- V$_2$MoN$_3$ (P6$_3$/mmc, No. 194): PBE rigidity modulus 261.3 GPa, tensile modulus 624 GPa
- Cs3V2Br9 (P-3m1): r²SCAN+U+rVV10 volume per atom 31.9 A^3/atom
- MnCr2O8 (Pnnm): r²SCAN+U volumetric mass density 3.23 g/cm^3, signed distance to the hull of all other phases (positive above) 26 meV atom⁻¹
- Cr$_3$OsO$_8$ (Cmmm, No. 65): r2SCAN total magnetic moment per atom 0.00 μ_B/atom
- Li$_4$Pt$_2$AlPb (I$\bar{4}$2d, No. 122): r2SCAN formation energy from the elements -0.63 eV/atom
- Al1 Be1 Mn1 O4 (Pnma): r²SCAN+U maximum atomic magnetic moment μ$_{max}$ 3.49 μB
- TbB$_2$C (Pbam, No. 55): PBE rigidity modulus 140 GPa, tensile modulus 333 GPa
- Sr$_2$YTaO$_6$ (P2$_1$/c, No. 14): r2SCAN formation energy from the elements -3.47 eV/atom
- Hf$_3$BeN (Cmcm, No. 63): r2SCAN formation energy from the elements -0.92 eV/atom
- Na$_3$Bi (P6$_3$/mmc, No. 194): r²SCAN+rVV10 volumetric mass density 4.13 g/cm^3, signed distance to the hull of all other phases (positive above) 112 meV atom⁻¹, E$_{coh}$ 1.87 eV/atom; vs experiment: density 3.7 g/cm³
- Na2MgI4 (I-4): r2SCAN total magnetic moment per atom 0.00 μ_B/atom
- AsF$_5$ (Pmmn, No. 59): r²SCAN+D4 total magnetic moment per atom 0.00 μ_B/atom
- K$_2$Cu$_2$GeS$_4$ (I222, No. 23): HSE06 total magnetic moment per atom 0.00 μ_B/atom
- Gd2IrAu3Ga4 (P-4m2): r2SCAN volumetric mass density 11.95 g/cm^3, E$_{coh}$ 4.35 eV/atom, DOS(E$_F$) 0.45 per eV per atom
- Pt2ZnAl (P4/mmm): r2SCAN formation energy from the elements -0.84 eV/atom
- ScReB4 (Cmmm): r2SCAN total magnetic moment per atom 0.00 μ_B/atom